Computed values

double perovskite strontium aluminum tantalate (No. 225), under 2.5 GPa by PBEsol => B0 195 GPa